Calculations on intermetallic Pd<sub>2</sub>Ni<sub>3</sub> (R-3m) with EAM (force field) (remark: without LO-TO splitting) yield an ω<sub>max</sub>(Γ) of 285 1/cm.